{"compound": "Ge(110) surface with H termination", "system": "reaction BCl3(g) + H* → BCl2* + HCl(g) (exchange with a surface group; the two bonds swap partners) at a surface Ge atom, 1.36 nm² slab cell", "method": "r2SCAN+rVV10", "formed B-Ge bond length in the final state (FS) [Å]": 2.06}